Simulation summary

At the r²SCAN on HSE06 geometries level, the Ga_Zn–Va_Zn complex in ZnO (charge +1, spin 1, about Cs symmetry, nucleus: Zn with 4 O at 1.94 to 2.00 Å, 2.0 Å from the atom with the most spin, mean of 2 alike, the lower in isotropic coupling's size of 2 such) (remark: the isotropic part lacks core polarization) shows an a_iso(⁶⁷Zn) of -9.99 MHz and an axial hyperfine parameter b(⁶⁷Zn) (where A∥ = a + 2b) of -1.04 MHz.